DFT results

* SrAg4Au2 (space group Cmmm): r2SCAN G-modulus 24.5 GPa, tensile modulus 66.8 GPa, ν 0.36, D_calc 10.3 g cm⁻³, bulk modulus B 77.8 GPa, universal anisotropy factor A_U 0.64